DFT results

- Sn on Ga's site with added F near the interface of amorphous SiO2 on amorphous InGaZnO4 (model 2), 2.5 Å into the amorphous InGaZnO4 from interface 1: HSE06 (remark: one site in one model; one charge is only metastable; the glass itself may hold the carrier; includes a wider rearrangement of the stack; its depth differs with its charge; this method missed its lab check) thermodynamic transition level ε(+2/+1) relative to the valence band maximum of amorphous InGaZnO4 2.94 eV
- W on Ga's site with added H near the interface of amorphous Al2O3 on amorphous InGaZnO4, 0.5 Å into the amorphous InGaZnO4 from interface 1: r2SCAN (remark: one site in one model; one charge is only metastable; the passivant doesn't stay bonded at the defect; includes a wider rearrangement of the stack; the same calculation in HSE06 missed its lab check) thermodynamic transition level ε(+4/+3) relative to the valence band maximum of amorphous InGaZnO4 3.01 eV